First-principles data

We ran optB88-vdW//rev-vdW-DF2 on NH<sub>3</sub>* → NH<sub>2</sub>* + H* on Ir(111) already carrying 9.7 × 10¹⁴ O adatoms/cm² (cell cross-section 1.03 nm^2) (remark: the same calculation in rev-vdW-DF2 missed its lab check on clean surfaces' barriers; the barrier may be too high, as the path starts above the reactants' lowest state; the layer rearranges into a higher form than its reference, and a lower one may exist; the search may have missed a lower arrangement of the layer) and found that its energy of the transition state relative to the gas-phase reactant is 0.75 eV and its energy of the transition state less that on the clean surface, both relative to the gas is 0.70 eV.

We ran rev-vdW-DF2 on Rh(CH<sub>2</sub>CHCH<sub>2</sub>)<sub>3</sub>* → Rh(CH<sub>2</sub>CHCH<sub>2</sub>)<sub>2</sub>(CH<sub>2</sub>CHCH)* + H* on Rh(111) already carrying 7.6 × 10¹⁴ CO/cm² (cell cross-section 1.57 nm^2) (remark: this method missed its lab check on clean surfaces' barriers; any barrier to entering the layer is left out) and found that its energy of the transition state relative to the gas-phase reactant is -1.49 eV.

We ran rev-vdW-DF2 on the reaction Mo(CH2CHCH2)Cp(CO)2* → MoCp(CO)2* + CH2CHCH2* on Mo(321) precovered with 10.8 NH per nm² (1.67 nm² cell) (remark: this method missed its lab check on clean surfaces' barriers; only an estimate, as no saddle converged) and found that its energy of the transition state relative to the gas-phase reactant is 0.61 eV.

We ran rev-vdW-DF2 on the reaction Ru(C2H5)Cp(CO)2* → RuCp(CO)2* + C2H5* on Ru(10-15) precovered with 4.1 C2H5 per nm² (cell cross-section 1.69 nm^2) (remark: this method missed its lab check on clean surfaces' barriers; any barrier to entering the layer is left out) and found that its energy of the transition state relative to the gas-phase reactant is -1.34 eV.